Simulation summary

detachment of acac from SiH₂ in SiH₂OC(CH₃)(CHC(CH₃)(O))* on Mo(111), with both fragments remaining adsorbed, acac: acetylacetonate
functional: harmonic transition-state theory on RPBE//rev-vdW-DF2
remark: the barrier may be too low, as DFT didn't follow the whole path
log10 kf(200 °C) in s⁻¹: 10.1
log10 kf(300 °C) in s⁻¹: 10.7
log10 kf(400 °C) in s⁻¹: 11.0
log10 of the reverse rate constant in s⁻¹ at 300 °C, per site at unit coverages: 5.8

the reaction cyclo[C(CH2CH3)CH2CHCHCHCH]* → PhEt* + H* on Ru(10-11), PhEt: ethylbenzene
functional: harmonic transition-state theory on r2SCAN+rVV10//rev-vdW-DF2
remark: the same calculation in rev-vdW-DF2 missed its lab check on barriers
log10 kf(200 °C) in s⁻¹: 11.0
log10 kf(300 °C) in s⁻¹: 11.4
log10 kf(400 °C) in s⁻¹: 11.7
log10 of the reverse rate constant in s⁻¹ at 300 °C, per site at unit coverages: 2.5